crystal  symmetry  system  method  remark  result
Pd₄W₃V₅  I4mm  -  vdW-DF2  -  density of states within about 0.4 eV of the Fermi energy 0.839 states/eV per atom
GaAu₂MgBa  I-4m2  -  DFT (PBEsol)  -  density of states within about 0.4 eV of the Fermi energy 0.531 states/eV per atom
ZnHgSe₂  P-4m2  Ag-for-Zn substitution, 1 of 8 replaced  hybrid DFT (HSE06)  -  theoretical largest eigenvalue gap in the neighborhood of the Fermi level 0.784 eV; theoretical gap between the highest occupied and lowest unoccupied levels 0.000 eV
TiHfGe₂O₈  Imm2  -  hybrid DFT (HSE06)  -  lattice parameter along the a axis 6.383 Å; b 6.485 Å; c lattice constant 6.000 Å; D_calc 6.681 g/cm^3; mean NN distance 1.899 Å; average distance between Ge and its 6 nearest neighbours 1.913 Å
Hf4BN3  Pm-3m  -  SG4  -  density of states within about 0.4 eV of the Fermi energy 0.270 states/eV per atom
AgLi₂AsSe₃S  Cm  -  DFT (PBEsol)  -  ΔHf -0.49 eV/atom
palladium selenite (PdSeO₃)  C2/m  sheet, 2-layer  hybrid DFT (HSE06)  -  average electron effective mass 0.88 m_0
Sn3Ge5Se2Te6  Cm  neutral Se vacancy (next to 3 Ge and 3 Sn), 48-atom cell, from the pure elements  hybrid DFT (HSE06)  doubtful: it includes the strain energy of another functional's geometry  formation energy E_f 2.33 eV
Ge₄S₂SeTe  R3m  -  DFT (r2SCAN)  -  average electron effective mass 0.26 m_0
Al₃Ga₂In₃As₈  Cm  Se-for-As substitution (site 4 of 8), 1 of 24 replaced  DFT (LDA)  doubtful: it includes the strain energy of another functional's geometry  substitution energy E_sub 0.11 eV
SrCaZnAs2  Cmc21  (110) surface, 8.2 Å film  r²SCAN+D4  -  EA 1.84 eV
Ba3Fe2O5Br2  I213  F substituting for O (4-fold site), 1 in 10  mBEEF  not the ground state  net spin magnetization integrated over the cell 19 μ_B; largest atomic spin magnetic moment 3.956 μ_B
Pt₅S₅Se₃Te₂  P3m1  neutral Se-on-Te antisite (site 2 of 2), calculated in a cell of 45 atoms  DFT (LDA)  -  density of states within about 0.4 eV of the Fermi energy 0.284 states/eV per atom
Np₃YSb₄  Pm-3m  -  HISS  doubtful: it includes the strain energy of another functional's geometry  ΔH_mix relative to NpSb (Fm-3m) and YSb (Fm-3m) -330.4 meV per atom
LaAu2ZnAl2  C2/m  Ga substituting for Au, 1 in 8  hybrid DFT (HSE06)  -  substitution energy E_sub 0.41 eV
AlMn₂Mo  -  (110) film, ≈8 Å thick, Al → In substitution at the outermost Al sites  PBEsol+DMFT  -  maximum long-time d-shell magnetic moment in the paramagnetic phase 1.705 μ_B; largest instantaneous d-electron local moment 2.569 μ_B; mass enhancement m*/m 2.766